First-principles data

Cd$_2$AgBS$_4$ [Pmn2$_1$] by r2SCAN, at 0 K, by one route -> P$_s$ 63.7 μC/cm2
MgZn7O8 [P3m1] by r2SCAN+rVV10, at 0 K, by one route -> P$_s$ 84.4 μC/cm2
barium zincate [P3$_1$21] by r2SCAN+rVV10, at 0 K, by one route -> P$_s$ 0 μC/cm2
CdMg$_4$Se$_5$ [P3m1] by r2SCAN+rVV10, at 0 K, by one route -> P$_s$ 50.1 μC/cm2
chalcopyrite GaAlAs2 [I-42d] by r2SCAN+rVV10, at 0 K, by one route -> P$_s$ 0 μC/cm2
NbTlTeO$_6$ [Ima2] by r2SCAN, at 0 K, by one route -> P$_s$ 26.6 μC/cm2
ScGd$_3$O$_6$ [Cmc2$_1$] by r2SCAN+rVV10, at 0 K, by one route -> P$_s$ 24.7 μC/cm2
Zn$_4$MgSe$_5$ [I$\bar{4}$] by r2SCAN, at 0 K, by one route -> P$_s$ 0 μC/cm2
NaYMgWO6 [P21] by r2SCAN, at 0 K, by one route -> P$_s$ 20.4 μC/cm2
SnLi$_2$Se$_3$ [Cc] by r2SCAN+rVV10, at 0 K, by one route -> P$_s$ 48.0 μC/cm2
Ga$_6$Ba$_5$O$_{14}$ [Cmc2$_1$] by r2SCAN+rVV10, at 0 K, by one route -> P$_s$ 1.1 μC/cm2